Task: estimate the PBEsol on HSE06 geometries result for B on Ga's site next to interstitial N in wurtzite GaN (P63mc) (charge 0, spin 1/2, about Cs symmetry, nucleus: Ga with 4 N at 1.91 to 1.95 Å, 3.64 Å from the atom with the most spin, mean of 2 alike) (remark: the isotropic part lacks core polarization).
Answer: isotropic ⁶⁹Ga hyperfine coupling a 16.8 MHz and axial ⁶⁹Ga hyperfine coupling b (A∥ = a + 2b) 1.25 MHz